DFT results

compound	space group	case	experiment	theory	remark	result
NiO	R-3m	-3% uniaxial strain along [1-100]	unstrained NiO (rhombohedral, R-3m): ordered moment 2 μB (for Ni, neutron diffraction)	DFT (PBEsol)	-	maximum zone-centre vibrational frequency of the computational cell 430.7 cm^-1; maximum spin magnetic moment on a single atom 1.297 Bohr magnetons; E(ε) − E(0) 4.316 meV atom⁻¹; uniaxial stress σ (positive in tension) -5.189 GPa
HfTiZn2 intermetallic	P4/mmm, No. 123	-	-	SevenNet-l3i5 (machine-learned potential)	doubtful: it relaxed to a cell whose proportions differ from the given one's by over 8%	maximum zone-centre vibrational frequency of the computational cell 234.4 cm^-1; mixing enthalpy with respect to P4/mmm TiZn and P4/mmm HfZn 30.94 meV atom⁻¹